Calculated properties

bare Co(0001), surface Co atom (bonded to 9 Co, and to S of the adsorbate; 0.1 Å above the adsorbate-free surface's top heavy atom; one of 3 alike) beside reacted COS (split into CO (on Co) and S (on Co)), coverage 1.19 per nm²
functional: RPBE ΔSCF on r2SCAN+rVV10 geometries
remark: its lab check passed, but had no case like this; its calibration, in a metal, may not carry over; other products may be lower; about the mean of a spin-split line
core-level Co 2p3/2 binding energy (from the Fermi level, calibrated to one measured line): 778.21 eV